{"compound": "cubic Ge2 Ru1 W1", "space_group": "Fm-3m", "method": "r2SCAN", "volume [Å³/atom]": 14.4}
{"compound": "TaTi3Mn8Al4", "space_group": "Pm-3m", "method": "PBEsol", "volume [Å³/atom]": 12.8}
{"compound": "monoclinic Ag1 Ge1 S2 Se1", "space_group": "C2/m", "method": "rVV10", "volume [Å³/atom]": 23.8}
{"compound": "triclinic Ag1 Cd1 Li1 S2 Se2 Si1", "space_group": "P1", "method": "r2SCAN", "volume [Å³/atom]": 22.9}
{"compound": "cubic Al1 Ni2 V1", "space_group": "Fm-3m", "method": "PBEsol", "volume [Å³/atom]": 11.8}
{"compound": "monoclinic ordered In0.5Al0.5As0.75Sb0.25", "space_group": "Cm", "method": "r2SCAN+SOC", "volume [Å³/atom]": 26.9}
{"compound": "monoclinic Cd3 Mg3 S1 Se5", "space_group": "Cm", "method": "PBEsol+D3(BJ)", "volume [Å³/atom]": 26.1}
{"compound": "monoclinic Pt8 Sb1", "space_group": "C2/m", "method": "HSE06", "volume [Å³/atom]": 15.6}